[DD-r²SCAN] monoclinic HfO2, complex formed by a Lu substitutional on Hf and a Lu substitutional on Hf (LuHf–LuHf), total spin moment of 0 μB in the 0 charge state and 1 μB in the -1 charge state, with a metastable structure in the -1 charge state (remark: one charge is never the lowest (negative U); such values missed their lab check): vertical emission energy if radiative (electron capture at charge 0) = 0.32 eV